Calculated properties

the reactant complex of the gas-phase protolysis Rh(acac)(cod) + H2O2 → Rh(OOH)(cod) + Hacac, singlet; Hacac: acetylacetone (enol), acac: acetylacetonate, cod: 1,5-cyclooctadiene / PW6B95-D3(BJ)//ωB97X-D3(BJ) (remark: not checked against measurements) / enthalpy at 298 K with respect to the infinitely separated reactants: -29.2 kJ mol⁻¹